First-principles data

At the DFT-PBEsol level, the band of the Ru-C stretch of CH2 bonded to C and three Ru (mixed with the skeletal bend at Ru bonded to C and 9 Ru; one mode per cell) at the reacting site before the step Et* + H* → C2H6 (earlier: C2H6 dissociates at a bond to H) on clean Ru(0001) surface (A_cell = 1.0 nm²) shows a mean internuclear distance r of the bonds taking part in the stretch of 2.160 Å.

According to optB86b-vdW on r2SCAN geometries, Co on V's site in VN (P-6m2) (remark: not checked against measurements) has a heat of solution of cobalt (references: bulk Co and bulk V) of 3.48 eV.

According to r2SCAN+rVV10, the etch step (*Si)SiF3 + HCl(g) → *SiH + SiClF3(g) (HCl breaking the last Si-Si back bond; once the site has reacted with 2 HF) on Si(100)-(2×1), with one H on each dimer atom (1.18 nm² cell) (remark: not checked against measurements; other bonds change too; the product probably lies well above its usual form) has an energy of the separated products relative to the separated reactants of -0.01 eV.

At the rev-vdW-DF2 level, the sublimation Al2(dmae)2Cl4(s) → Al2(dmae)2Cl4(g) (P21/c molecular solid, 2 f.u. in each primitive cell, hypothetical packing borrowed from the analogous gallium compound) (remark: this method missed its lab check on differences between like compounds; this functional's sublimation energies depend on the pseudopotentials) shows a magnitude of the static lattice energy (vibrations neglected) of 151.0 kJ/mol, an enthalpy of sublimation at 298 K of 146.2 kJ/mol, an intermolecular cohesive energy (molecules fixed in their crystal conformation) of 158.2 kJ/mol and an energy of the gas-phase optimised molecule relative to the isolated molecule in its crystal conformation of -7.1 kJ/mol.

According to PBE0-D3(BJ)/SMD//B3LYP-D4 with no outer waters, the ligand substitution reaction [Fe(H2O)6]³⁺ + CH4N2S → [Fe(CH4N2S)(H2O)5]³⁺ + H2O in water (ligand, in any protonation state: thiourea) (remark: the same calculation in ωB97M-V/SMD missed its lab check; the method's mean absolute error on like measurements is 8.8 log units) has a log K for binding at 25 °C of 4.6.

At the ωB97M-V//ωB97X-D3(BJ) level, the gas-phase dissociative electron attachment e⁻ + BH2I → BH2⁻ + I (remark: not checked against measurements; a ground state's spin is unsure) shows a 0 K thermochemical threshold energy of 3.40 eV.

At the a collision-limit estimate on ωB97M(2)//PBE0-D3(BJ) with Lindemann falloff level, the gas-phase reaction SiCl(CH3)3 → SiCl(CH2)(CH3)2 + H (remark: not checked against measurements) shows a log k upper limit (base 10, k in s⁻¹) at 300 °C and 100 Pa N2 of -21.5.

At the r2SCAN + Landauer transport level, the (111) twin boundary in MnP-type NiSi (remark: this method missed its lab check on pure metals' clean boundaries) shows a resistance-area product of 1.55 fΩ m², a R̄ of 48.6 % and a conductance per area from the Landauer formula of 0.3141 ×10¹⁵ S/m².

At the PBEsol ΔSCF on r2SCAN+rVV10 geometries level, an N atom (in C4H12N2Sn, which has no bond to the surface; bonded to 2 C and Sn; one of 2 alike) of reacted Sn(NMe2)4 (split into C4H12N2Sn (with no bond to the surface), C2H6N (on Si) and C3H9N (with CH3 from the slab, with no bond to the surface)) on α-cristobalite SiO2(101) with 2.4 OSiMe3 and 2.4 OH per nm² (coverage 0.61 per nm²) (remark: its lab check passed, but had no case like this; one of several forms of this termination; other products may be lower) shows a BE(N 1s) relative to E_vac of the surface prior to adsorption (single-line experimental calibration) of 402.02 eV.

According to PBE0-D3(BJ)//ωB97X-D3(BJ), the gas-phase dissociative ionization e⁻ + ZnCl(NEtMe) → ZnCl⁺ + NEtMe + 2 e⁻ (remark: not checked against measurements) has a 0 K thermochemical threshold energy of 11.70 eV.

At the PBE0-D3(BJ)//ωB97X-D3(BJ) level, the dissociative (e,2e) ionization of gas-phase Zn(NCO)2 to NCO⁺ and neutral Zn(NCO) (remark: not checked against measurements) shows a 0 K thermochemical threshold energy of 16.05 eV.

At the rev-vdW-DF2 level, Mo(CH3NCH2)(N(CH3)2) adsorbed on Si-terminated Mo3Si(110) shows a minimum Mo(ads)-Mo(surf) bond distance of 2.36 Å, a shortest adsorbate-to-substrate Mo–Si bond distance of 2.65 Å, a shortest adsorbate-to-substrate N–Si bond distance of 1.87 Å, a molybdenum–carbon bond length in the adsorbate of 2.17 Å, a longest Mo-N bond length in the adsorbate of 2.23 Å and a longest C-N bond length in the adsorbate of 1.48 Å.

According to rev-vdW-DF2 on r2SCAN+rVV10 geometries, one Na atom on free-standing monolayer 1H-MoTe2 with two Te vacancies, one in each face and as close as they can be (remark: not checked against measurements) has an Eb for penetration through the sheet, from the landing site of 1.74 eV.

According to PBEsol on r2SCAN+rVV10 geometries, Sr in place of Pb at the 180° domain wall on (100) in tetragonal PbTiO3 (with a and b clamped to SrTiO3, charge 0, defect at (0, 0, 0) of the non-polar parent's cell, one defect per 65 Å² of wall) (remark: not checked against measurements) has a defect binding energy at the domain wall, where positive values favour binding of 0.101 eV and a magnitude of the energy change of the defect from one domain to the other of 0.001 eV.

According to rev-vdW-DF2, IrCp adsorbed on Ir(111) has a minimum Ir(ads)-Ir(surf) bond distance of 2.53 Å, a longest Ir-C bond length in the adsorbate of 2.24 Å and a d_max(C-C) within the adsorbate of 1.44 Å.

According to RPBE//r2SCAN+rVV10, the reaction AlI3* → Al vacancy + AlI3(g) at a top Al atom (originally bonded to 2 O and 2 F) on non-crystalline Al2O3 with 7.2 F atoms per square nanometre (A = 1.11 nm² per surface cell) (remark: not checked against measurements; a state may be metastable; one patch of a glass that a learned potential made; the surface is metastable, as it has a lower form) has a desorption energy (E_des) of the etch product of 0.35 eV.

At the DFT (LDA) level, Al-doped rutile TiO2 with 2 Al replacing Ti and 1 O vacancy per 16 formula units (epitaxial (101) film at a biaxial strain of -1%, most stable of the arrangements tested, P1 structure, in the ideal rutile frame) (remark: not checked against measurements; the rutile cell can't hold a distortion that may lower it; for one orientation of the dopants; undoped rutile TiO2 comes out much too soft; includes local shifts around the defects) shows a mean polar displacement Δ_Ti along a of 0.033 Å, a mean polar displacement Δ_Ti along b of 0.033 Å and a polar displacement parallel to c averaged over titanium sites of 0.000 Å.

At the LAK + Boltzmann transport with a constant mean free path level, Mg2Ir5AlB2 (P4/mbm) (at the r2SCAN equilibrium geometry) (remark: the same calculation in r2SCAN missed its lab check; so anisotropic that a polycrystal's value can lie far from the mean) shows a nH(295 K) from the magnitude of the mean Hall coefficient of 3.04 ×10²² cm⁻³ and a ratio of Hall mobility to mean free path (in nm) at 295 K of 1.33 cm2/V·s.

According to ωB97M-V//ωB97X-D3(BJ), gaseous HfCl3(NH3) (name: amminetrichlorohafnium) (remark: not checked against measurements) has an IE_v of 6.85 eV, an adiabatic ionization energy (AIE) of 5.86 eV, an E(neutral) − E(anion) with both at the neutral equilibrium geometry of 0.59 eV, an adiabatic EA of 0.95 eV and a vertical detachment energy of the anion of 1.21 eV.

At the RPBE level, a single Pt adatom on the Ti(0001) surface (remark: the same calculation in r2SCAN+rVV10 missed its lab check on barriers) shows an Ea for hopping along the fast-diffusion direction of 0.239 eV.

At the HSE06//r2SCAN+rVV10 level, initially bare AlN(10-10), after adsorbing 2.2 H per nm² (0.93 nm² cell) shows an E_VBM − E_vac for the upper half of the slab of -6.42 eV and a vacuum-referenced CBM projected on the upper half of the slab of -2.33 eV.

According to scalar-relativistic ωB97M-V, the Ba–Hf pair (neutral atoms, isolated) (lowest-energy state found, classical scattering from the repulsive branch, as a function of c.m. collision energy) (remark: not checked against measurements) has a diffusion cross section at 100 eV of 5.88 Å², a diffusion cross section at 300 eV of 3.75 Å², a diffusion cross section at 1000 eV of 2.13 Å² and a diffusion cross section at 3000 eV of 1.20 Å².

At the PBE0-D3(BJ)//ωB97X-D3(BJ) level, the gas-phase dissociation SiCl2(NiPr2) → SiCl2 + NiPr2 (remark: not checked against measurements) shows a BDE(0 K) of 2.25 eV.

According to transition-state theory on r2SCAN+rVV10, the reaction N-H* + MoCl5 → N-MoCl4* + HCl at a full inhibitor layer of 1,2-ethanedithiol (bound by ethanedithiol + NH2* → C2H5S2* + NH3; 3.4 per nm²), less one molecule per cell, on amorphous Si3N4, surface groups: 4.3 NH2/nm² + 4.3 NH/nm² (in-plane cell area 1.16 nm², pressure of the gas 10 Pa) (remark: not checked against measurements; an unconfirmed saddle; its edge-sharing tetrahedra may be unusually reactive; one patch of a glass that a learned potential made; the reference layer relaxed to a lower form; the slab has a lower form; with estimated vibrations) has a log10 of the prefactor of the reaction from the adsorbed state in s⁻¹ at 400 °C of 11.7 and a base-10 logarithm of the unimolecular rate constant from the adsorbed state in s⁻¹ at 400 °C of 1.6.